When the reaction [C3H3N2]* + Ru(tmm)(CO)3 → [C3H3N2]Ru(tmm)(CO)2* + CO (Ru(tmm)(CO)3 = tricarbonyl(trimethylenemethane)ruthenium) at a full inhibitor layer of imidazole (bound by imidazole → C3H3N2* + ½ H2; 6.1 per nm²) on Cu (111), bare (1.48 nm² cell, gas at 10 Pa) is calculated with transition-state theory on rev-vdW-DF2//r2SCAN+rVV10 (remark: not checked against measurements; from a constrained structure, not a true saddle; the final products' energy is unknown; with estimated vibrations), the base-10 logarithm of the per-site net rate in s⁻¹ at 150 °C, assuming no competing reactions is -34.2, the base-10 logarithm of the per-site net rate in s⁻¹ at 250 °C, assuming no competing reactions is -27.9 and the base-10 logarithm of the per-site net rate in s⁻¹ at 350 °C, assuming no competing reactions is -23.6. We ran transition-state theory on rev-vdW-DF2//r2SCAN+rVV10 on the reaction [C4H9S]* + HfCl4 → Cl* + [C4H9S]HfCl3* at a full inhibitor layer of butanethiol (bound by BuSH → C4H9S* + ½ H2; 5.3 per nm²), less one molecule per cell, on (2×1)-O/W(110) with 1/2 ML of O at 3-fold sites (1.70 nm² cell, gas at 10 Pa) (remark: not checked against measurements; from a constrained structure, not a true saddle; the reference layer relaxed to a lower form; the top may be a constrained point on the way into the layer; with estimated vibrations) and found that its Ea(from adsorbed state, 250 °C) in the Arrhenius rate law is 1.36 eV, its log10 of the rate constant from the adsorbed state in s⁻¹ at 250 °C is -0.4, its log10 of the reverse rate constant in s⁻¹ at 250 °C is -1.1 and its log10(r_fwd / s⁻¹) per site at 250 °C, reverse reaction neglected is -9.6.